clean (110) surface of molybdenum, C atom (bonded to H and 2 C, and to Mo of the surface; one of 2 alike) of intact adsorbed CpH, coverage 0.89 per nm² by r²SCAN ΔSCF on r²SCAN+rVV10 geometries (remark: not checked against measurements) → core-level C 1s binding-energy shift (relative to C bonded to H and 2 C in gaseous CpH, C-C 1.35 to 1.46 Å, after adding the adsorbate-free surface's work function) -1.25 eV, initial-state part of the C 1s shift (relative to C bonded to H and 2 C in gaseous CpH, C-C 1.35 to 1.46 Å, after adding the adsorbate-free surface's work function) 1.95 eV, final-state (screening) part of the C 1s shift (relative to C bonded to H and 2 C in gaseous CpH, C-C 1.35 to 1.46 Å, after adding the adsorbate-free surface's work function) -3.20 eV